First-principles data

BSE on r2SCAN gives (SF3)(BF4) in No. 62 (element: S) a BSE depth of the lowest-energy S K-edge XAS peak below the CBM of 7.4 eV and a S K-edge linear dichroism of 2.02 Mb.